Simulation summary

compound  system  method  remark  result
decomposition of adsorbed Ir(cyclo[CCHCHCHCH]) to an adsorbed iridium atom and adsorbed cyclo[CCHCHCHCH] on the IrAl(110) surface terminated by both aluminum and iridium  -  harmonic transition-state theory on optB88-vdW//rev-vdW-DF2  the same calculation in rev-vdW-DF2 missed its lab check on barriers  200 °C forward rate constant, log10(k/s⁻¹) 1.0; 300 °C forward rate constant, log10(k/s⁻¹) 3.2; 400 °C forward rate constant, log10(k/s⁻¹) 4.7; lg(k_rev/s⁻¹) at 300 °C, site-normalised, unit coverages 11.8
elementary step Pt(CH2CHCH2)* → Pt(CH2CHCH)* + H* on the Si-terminated (011) surface of PtSi (axes b < a < c)  -  harmonic transition-state theory on RPBE//rev-vdW-DF2  the barrier may be too low, as DFT didn't follow the whole path  200 °C forward rate constant, log10(k/s⁻¹) 2.7; 300 °C forward rate constant, log10(k/s⁻¹) 4.5; 400 °C forward rate constant, log10(k/s⁻¹) 5.8; lg(k_rev/s⁻¹) at 300 °C, site-normalised, unit coverages 3.9
reaction Mo((CH3)3CN)2(N(CH3)2)2* → Mo(CH3C(CH2)(CH3)N)((CH3)3CN)(N(CH3)2)2* + H* on Mo(110) precovered with 1.1 (CH3)3CN per nm²  A = 1.75 nm²  harmonic transition-state theory on optB88-vdW//rev-vdW-DF2  the same calculation in rev-vdW-DF2 missed its lab check on clean surfaces' barriers; an adsorbed state may be short-lived; may be too fast, as any rise to the separated fragments isn't counted  200 °C forward rate constant, log10(k/s⁻¹) 4.5; 300 °C forward rate constant, log10(k/s⁻¹) 6.0; 400 °C forward rate constant, log10(k/s⁻¹) 7.0
Ti(CH3)2* → Ti(CH2)(CH3)* + H* on the Si-terminated C54-TiSi2(111) surface  -  harmonic transition-state theory on r²SCAN+rVV10//rev-vdW-DF2  the same calculation in rev-vdW-DF2 missed its lab check on barriers  200 °C forward rate constant, log10(k/s⁻¹) 2.1; 300 °C forward rate constant, log10(k/s⁻¹) 3.7; 400 °C forward rate constant, log10(k/s⁻¹) 4.9; lg(k_rev/s⁻¹) at 300 °C, site-normalised, unit coverages 3.6
elementary step CH3CH(CH3)C(CH3)CH3* + * → CH3C(CH3)C(CH3)CH3* + H* on Ru(0001)  -  harmonic transition-state theory on rev-vdW-DF2  this method missed its lab check on barriers; no saddle, as the path falls straight to the products  200 °C forward rate constant, log10(k/s⁻¹) 11.8; 300 °C forward rate constant, log10(k/s⁻¹) 12.1; 400 °C forward rate constant, log10(k/s⁻¹) 12.4; lg(k_rev/s⁻¹) at 300 °C, site-normalised, unit coverages 6.5
N2H4* → NH2NH* + H* on Ir(111) precovered with 3.9 NH/nm²  A = 1.03 nm²  harmonic transition-state theory on optB88-vdW//rev-vdW-DF2  the same calculation in rev-vdW-DF2 missed its lab check on clean surfaces' barriers; the layer has a lower arrangement that the search missed; the search may have missed a lower arrangement of the layer  200 °C forward rate constant, log10(k/s⁻¹) 5.7; 300 °C forward rate constant, log10(k/s⁻¹) 6.8; 400 °C forward rate constant, log10(k/s⁻¹) 7.5; lg(k_rev/s⁻¹) at 300 °C, site-normalised, unit coverages 8.2
reaction cyclo[CCHCCHCH]* → CHCCHCHC* on N-terminated ε-TaN(10-11)  -  harmonic transition-state theory on optB88-vdW//rev-vdW-DF2  the same calculation in rev-vdW-DF2 missed its lab check on barriers  200 °C forward rate constant, log10(k/s⁻¹) 2.4; 300 °C forward rate constant, log10(k/s⁻¹) 4.4; 400 °C forward rate constant, log10(k/s⁻¹) 5.8; log10 of the reverse rate constant in s⁻¹ at 300 °C 0.7
conversion of Ta(CH3CH(CH2)CH3)I4* to TaI4* plus CH3CH(CH2)CH3* on the Al3Ta(110) slab terminated by aluminum  -  harmonic transition-state theory on RPBE//rev-vdW-DF2  -  200 °C forward rate constant, log10(k/s⁻¹) 11.5; 300 °C forward rate constant, log10(k/s⁻¹) 11.7; 400 °C forward rate constant, log10(k/s⁻¹) 11.9; lg(k_rev/s⁻¹) at 300 °C, site-normalised, unit coverages -1.7